{"compound": "Cu3Pt3S8", "space_group": "R-3m, no. 166", "method": "r2SCAN meta-GGA", "ΔEf [eV atom⁻¹]": -0.39}
{"compound": "Sc4Mg3Fe", "space_group": "P4/mmm, no. 123", "method": "r2SCAN meta-GGA", "ΔEf [eV atom⁻¹]": -0.03}
{"compound": "TiSe", "space_group": "P63/mmc, no. 194", "method": "DFT-LDA", "mass density [g cm⁻³]": 6.56, "energy above the lowest-energy combination of other phases [meV atom⁻¹]": 48, "D(EF) [per eV per atom]": 0.63}
{"compound": "LiAgO(110) surface", "space_group": "I4/mmm, no. 139", "method": "r2SCAN meta-GGA", "surface energy [J/m²]": 0.44}
{"compound": "LaGe(010) surface", "space_group": "Cmcm, no. 63", "method": "r2SCAN meta-GGA", "work function [eV]": 1.99}
{"compound": "GaSiO3", "space_group": "I41/a", "method": "r2SCAN meta-GGA", "mass density [g cm⁻³]": 3.08, "energy above the lowest-energy combination of other phases [meV atom⁻¹]": 133, "atomization energy per atom [eV atom⁻¹]": 5.59}
{"compound": "half-Heusler ZrRuSb(110) surface", "method": "DFT (PBEsol)", "surface energy [J/m²]": 1.55}
{"compound": "MgFeIr", "space_group": "Imma, no. 74", "system": "V_Fe^{×} defect, Fe-rich limit", "method": "r2SCAN meta-GGA", "defect formation energy [eV]": 1.13}